| Crystal | Space group | Functional | Gd spin magnetic moment m$_s$ [μB] |
|---|---|---|---|
| ScGdO$_3$ | Pnma, no. 62 | r2SCANh | 6.87 |